Calculated properties

Crystal & Space group & System & Theory & Result \\
\hline
CdHg$_{2}$SSe$_{2}$ & Cmc2$_{1}$ & (1 0 0) facet, 19.2 Å thin film & BLYP & electron affinity 4.83 eV \\
Sc4Au2AgGa & R-3m & (11-20) surface, 11.9 Å film & DFT (r2SCAN) & surface energy 1.22 J/m² \\
BeCu2Br4 & I-42m & - & SCAN+rVV10 & hole mass (harmonic mean over directions) 1.465 m_e \\
PdCuIn4 & I422 & (100) surface, 13.2 Å film & r2SCAN+SOC & work function 4.18 eV \\